DFT results

crystal; space group; system; theory; substitution energy [eV]
monoclinic O2 Si1; C2/c, no. 15; Cu(Si) (site 1 of 2), 1 of 12 replaced; PBEsol; 10.57
orthorhombic Al3 Au2 Hf2 Ir1 Zr1; Amm2, no. 38; Na(Zr), 1 of 4 replaced; r2SCAN; 2.23